Simulation summary

compound  case  method  remark  result
α-cristobalite SiO2(101) with 4.9 NH2 per nm²  C atom (in C3H9Si; bonded to 3 H and Si; one of 3 alike) of the adsorbed product of the step N-H* + SiMe3(NMe2) → N-SiMe3* + HNMe2, coverage 0.61 per nm²  PBEsol ΔSCF on r²SCAN+rVV10 geometries  its lab check passed, but had no case like this; one of several forms of this termination; the surface is metastable, as it has a lower form; the product may have lower forms  C 1s binding energy (referenced to the vacuum level of the adsorbate-free surface, calibrated to one measured line) 288.61 eV
gaseous tris(diethylamido)gallium (Ga(NEt2)3)  C atom (bonded to 2 H, N and C; one of 6 alike), isolated molecule  r²SCAN ΔSCF on r²SCAN+rVV10 geometries  its lab check passed, but lacked some of these elements  C 1s XPS binding energy on the vacuum scale with single-line experimental calibration 290.86 eV; C 1s CLS relative to C coordinated to 4 H in an isolated CH4 molecule 0.02 eV; C 1s initial-state shift vs. C bound to 4 H in CH4(g) 1.10 eV; final-state component ΔE_final of the C 1s shift from C bonded to 4 H in CH4 gas -1.08 eV
pristine (0001) facet of α-phase Al2O3  C atom (bonded to 3 H and C; C-C 1.48 Å) of intact adsorbed acetylacetone (enol), θ = 0.73 nm⁻²  HSE06 ΔSCF on r²SCAN+rVV10 geometries  at best metastable, as a reacted form is lower  C 1s binding energy (referenced to the vacuum level of the adsorbate-free surface, calibrated to one measured line) 290.74 eV
bare Si(100), with buckled dimers (p(2×2))  C atom (in C4H10N; bonded to 2 H, N and C; one of 2 alike) of reacted SiH3(NEt2) (split into SiH3 (on Si) and C4H10N (on Si)), coverage 0.85 per nm²  HSE06 ΔSCF on r²SCAN+rVV10 geometries  its lab check passed, but had no case like this; other products may be lower  C 1s binding energy (referenced to the vacuum level of the adsorbate-free surface, calibrated to one measured line) 290.57 eV
clean (10-10) surface of AlN  C atom (in C4H12NSi; bonded to 3 H and N; one of 2 alike) of reacted SiMe2(NMe2)2 (split into C4H12NSi (on Al and N) and C2H6N (on Al)), θ = 1.08 nm⁻²  HSE06 ΔSCF on r²SCAN+rVV10 geometries  its lab check passed, but had no case like this; other products may be lower  C 1s binding energy (referenced to the vacuum level of the adsorbate-free surface, calibrated to one measured line) 291.01 eV
pristine Mo(110)  C atom (bonded to 3 H and O; one of 4 alike) of intact adsorbed Hf(OMe)4, θ = 0.89 nm⁻²  PBEsol ΔSCF on r²SCAN+rVV10 geometries  its lab check passed, but had no case like this  C 1s BE (vs. EF, one-point calibration to experiment) 285.97 eV
ZrO2(-111) (monoclinic, hydroxylated, bridging OH at 4.5 nm⁻²)  C atom (bonded to 2 C and N) of intact adsorbed aniline, θ = 0.75 nm⁻²  r²SCAN ΔSCF on r²SCAN+rVV10 geometries  its lab check passed, but had no case like this; a bond of the surface opens  C 1s binding energy (referenced to the vacuum level of the adsorbate-free surface, calibrated to one measured line) 290.58 eV
gaseous 1,3-diisopropyltriazene (Htriaz)  C atom (bonded to 3 H and C; C-C 1.53 Å; one of 2 alike), isolated molecule  r²SCAN ΔSCF on r²SCAN+rVV10 geometries  -  C 1s XPS binding energy on the vacuum scale with single-line experimental calibration 290.51 eV; C 1s CLS relative to C coordinated to 4 H in an isolated CH4 molecule -0.34 eV; C 1s initial-state shift vs. C bound to 4 H in CH4(g) 0.41 eV; final-state component ΔE_final of the C 1s shift from C bonded to 4 H in CH4 gas -0.75 eV
clean (110) surface of RuAl  C atom (bonded to H and 2 C, and to 2 Ru of the surface; one of 2 alike) of intact adsorbed CoCp2, θ = 1.00 nm⁻²  PBEsol ΔSCF on r²SCAN+rVV10 geometries  its lab check passed, but had no case like this; partly dissociated, with a bond stretched by over 18%; at best metastable, as a reacted form is lower  C 1s BE (vs. EF, one-point calibration to experiment) 284.84 eV
hydroxylated monoclinic HfO2(-111), with 2.3 terminal OH and 2.3 bridging OH per nm²  C atom (bonded to 3 H and C) of intact adsorbed BuSH, coverage 0.76 per nm²  HSE06 ΔSCF on r²SCAN+rVV10 geometries  its lab check passed, but had no case like this  C 1s binding energy (referenced to the vacuum level of the adsorbate-free surface, calibrated to one measured line) 289.63 eV
(0001)-oriented wurtzite-phase ZnO, surface-hydroxylated to 5.6 bridging OH groups/nm²  C atom (in C2F3O2; bonded to 3 F and C) of the adsorbed product of the step OH* + CF3COOH → O2CCF3* + H2O, θ = 0.92 nm⁻²  HSE06 ΔSCF on r²SCAN+rVV10 geometries  its lab check passed, but had no case like this; the slab has an unscreened polarization field; the slab's own field lowers the top's lines by roughly 0.2 eV against the substrate's; the product may have lower forms; less sure, as electrons probably drifted into a level that the hole pulls down  C 1s binding energy (referenced to the vacuum level of the adsorbate-free surface, calibrated to one measured line) 296.41 eV
gaseous tris(acetylacetonato)gallium (Ga(acac)3)  C atom (bonded to H and 2 C; one of 3 alike), isolated molecule  PBEsol ΔSCF on r²SCAN+rVV10 geometries  its lab check passed, but lacked some of these elements  C 1s XPS binding energy on the vacuum scale with single-line experimental calibration 289.46 eV; C 1s CLS relative to C coordinated to 4 H in an isolated CH4 molecule -1.38 eV